SnScCuS3 (space group Cmc2_1); DFT-r2SCAN; average Bader charge of Cu 0.47 e; average Bader charge of Sc 1.84 e; average Bader charge of Sn 1.14 e; average Bader charge of S -1.15 e
GaNiMg2Ba (space group P4/mmm); DFT-r2SCAN; average Bader charge of Ba 0.89 e; average Bader charge of Mg 1.19 e; average Bader charge of Ni -2.73 e; average Bader charge of Ga -0.55 e
SnSc2K2O6 (space group C2/m); DFT-r2SCAN; average Bader charge of K 0.85 e; average Bader charge of Sc 2.08 e; average Bader charge of Sn 2.48 e; average Bader charge of O -1.39 e
Zn2MnP2O8 (space group P2_1/c); r2SCAN+U; distance between the nearest phosphorus and oxygen atoms 1.52 Å; distance between the nearest zinc and oxygen atoms 1.93 Å; distance between the nearest manganese and oxygen atoms 2.09 Å
InAg2Sr2 (space group P4/mbm); DFT-r2SCAN; spectral extent of optical hyperbolicity 0.00 eV; mean imaginary part of the interband dielectric function from 800 to 2500 nm 26
Ga5Pt3Sr2 (space group Ibam); DFT-r2SCAN; CIE L* 79; color coordinate a* 2; CIELAB b* 9; chroma C* 9
LuHO (space group F-43m); DFT-r2SCAN; average Bader charge of Lu 2.13 e; average Bader charge of O -1.43 e; average Bader charge of H -0.69 e
CuAl6(PO4)4(OH)8·4H2O (space group P-1); DFT-r2SCAN; ratio of bulk modulus to shear modulus 1.41; longitudinal wave velocity 7.55 km s⁻¹; transverse sound velocity 4.56 km s⁻¹; average sound velocity 5.04 km s⁻¹; T_D 740 K; minimal lattice thermal conductivity (k_min) 2.3 W/m·K
SnAuTi2 (space group P4/mmm); DFT-r2SCAN; volume-normalized absorption cross section of a small nanosphere in water (400–700 nm) 14 μm²/μm³; volume-normalized absorption cross section of a small nanosphere in water (700–1350 nm) 5.0 μm²/μm³
AgYSeS (space group Cmm2); DFT-r2SCAN; hole effective mass along the b axis 0.57 m_e; effective hole mass along the crystallographic c axis 0.65 m_e; m_h* (∥ a) 0.69 m_e
Zn5NbHf6 (space group Immm); DFT-r2SCAN; DOS at the Fermi level 0.77 per eV per atom
Fe2MnB4 (space group Immm); DFT-r2SCAN; unscreened intraband plasma energy 2.76 eV; α_s (opaque sample) 46 %; visible light transmittance of a 10 nm film 21 %; mean imaginary part of the interband dielectric function from 800 to 2500 nm 34
Pt12AgZn3 (space group P4/mmm); DFT-r2SCAN; interband imaginary permittivity ε″ at 3 eV 12; interband imaginary permittivity ε″ at 5 eV 4.6
ScY2Ca (space group P4/mmm); DFT-r2SCAN; modulus of elasticity in shear 19.8 GPa; Young's modulus 49.9 GPa; Poisson's ratio (μ) 0.26; ρ 3.24 g/cm³; K 34.2 GPa; universal elastic anisotropy index 2.1
Sn3La5Se (space group P6_3/mcm); DFT-r2SCAN; average QTAIM atomic volume of La 25.8 Å^3; average QTAIM atomic volume of Sn 44.2 Å^3; average QTAIM atomic volume of Se 28.7 Å^3
La5Cu4GaAl15 (space group I4mm); DFT-r2SCAN; Fermi-level DOS projected onto La 5d orbitals (per eV per La atom) 0.35; Fermi-level DOS projected onto La 4f orbitals (per eV per La atom) 0.065; Fermi-level DOS projected onto Cu 3d orbitals (per eV per Cu atom) 0.043; Fermi-level DOS projected onto Ga 4s orbitals (per eV per Ga atom) 0.035; Fermi-level DOS projected onto Ga 4p orbitals (per eV per Ga atom) 0.19; Fermi-level DOS projected onto Al 3p orbitals (per eV per Al atom) 0.15